Task: estimate the GGA-PBEsol result for the band of the N-H stretch of weakly hydrogen-bonded NH bonded to three Al (one mode per cell) at the reacting site before the step N-H* + MoO2Cl2 → N-MoO2Cl* + HCl on AlN(10-10) with all Al on-top sites singly occupied by NH2 and all N on-top sites by H (0.9 nm² supercell).
Answer: mean length of the stretching bonds 1.044 Å